First-principles data

GAM run on rhombohedral LiSnAs (space group R3̄m) (remark: doubtful: it relaxed to a cell whose proportions differ from the given one's by over 8%) finished: computed energy band gap = 0.0 eV
DFT-HSE06 run on Ta₆Al₇, thin film exposing the (101̄1) face, around 13 angstroms thick, outermost aluminum swapped out for silicon finished: computed energy band gap = 0.0 eV
DFT-HSE06 run on orthorhombic Mg₅Sn₂(010) surface (space group Ibam), thickness t = 14.1 Å finished: computed energy band gap = 0.0 eV
SG4 run on monoclinic MgIrO₄(001) surface (space group P2₁/c), thickness t = 10.0 Å finished: computed energy band gap = 0.0 eV
HISS run on tetragonal EuC₂(100) surface (space group I4/mmm), thickness t = 5.7 Å finished: computed energy band gap = 0.0 eV
DFT-PBEsol run on tetragonal IrNiCu₄ (space group P4/mmm) finished: computed energy band gap = 0.0 eV
DFT-HSE06 run on La2ZnCrO6 (space group R-3), (11-20) surface, 11.1 Å film finished: computed energy band gap = 2.1 eV
DFT-HSE06 run on Hf₂Co₆B, thin film exposing the (111) face, ca. 9 Å thick, in the ordered crystal's own setting, outermost Co sites occupied by Ni finished: computed energy band gap = 0.0 eV
DFT-HSE06 run on tetragonal Fe₂B(100) surface (space group I4/mcm), thickness t = 5.0 Å finished: computed energy band gap = 0.0 eV [observed: bulk Fe2B (I4/mcm): band gap = 0 eV (a metal, no gap)]
PBEsol+DMFT run on rhombohedral LiCrSe₂(112̄0) surface (space group R3̄m), thickness t = 14.6 Å finished: computed energy band gap = 0.3 eV
DFT-HSE06 run on tetragonal Y₄ScAu₅(110) surface (space group P4/mmm), thickness t = 7.4 Å finished: computed energy band gap = 0.0 eV
TASK run on orthorhombic AuSn(010) surface (space group Pnma), thickness t = 10.7 Å finished: computed energy band gap = 0.0 eV [observed: bulk AuSn (B8_1, P63/mmc): band gap = 0 eV (a metal, no gap)]
DFT-HSE06 run on orthorhombic NiPdAuZn (space group Pmmm) (remark: doubtful: the cell isn't fully relaxed) finished: computed energy band gap = 0.0 eV
DFT-r2SCAN run on trigonal Ag₃ZnAl₆(101̄0) surface (space group P3̄m1), thickness t = 5.1 Å finished: computed energy band gap = 0.0 eV
r2SCAN+rVV10 run on orthorhombic NbWCo₃Ni₃ (space group Amm2) finished: computed energy band gap = 0.0 eV
r2SCAN+rVV10 run on trigonal BaScIrO₆(112̄0) surface (space group P312), thickness t = 8.0 Å finished: computed energy band gap = 0.0 eV